DFT results

According to PET-OMat-S (machine-learned potential), ordered Ge0.75Sn0.25 (C2/m, monoclinic) has a formation energy of 0.06 eV per atom.

According to PBE, Bi7PdPt3Sb (R3, rhombohedral) has an electronic DOS in a window of about ±0.4 eV centered on the Fermi energy of 0.416 states/eV per atom and an enthalpy of mixing ΔH_mix from the R-3 end members Pt3PdBi8 and Pt3PdSb8 of 2.883 meV per atom.

According to AM05, ordered ZrSi0.5Ge0.5 (Pmn21, orthorhombic) has an electronic DOS in a window of about ±0.4 eV centered on the Fermi energy of 0.302 states/eV per atom.

According to SevenNet-0 (machine-learned potential), SnAuNi2 (Fm-3m, cubic) has a volume of 14.9 Å3/atom.

At the PBEsol level, AlRuTi2 (P4/mmm, tetragonal) shows a volume of 14.9 Å3/atom.

According to PBEsol, the point defect V_B^× in InBP2 (R3m, rhombohedral) (28-atom supercell) (remark: doubtful: the average over energy may be far from the value at the Fermi level itself, and can even change the other way) has an electronic DOS in a window of about ±0.4 eV centered on the Fermi energy of 0.143 states/eV per atom.

According to HSEsol, a sheet of CrOCl (Pmmn) (3 layers) has a net magnetic moment μ of 1.00 μ_B/atom.

According to PBE+D3, Ga substituting for Cd (site 2 of 2) in CdZn2O3 (P3m1) (1 in 6) (remark: doubtful) has an energy of substitution of -2.56 eV.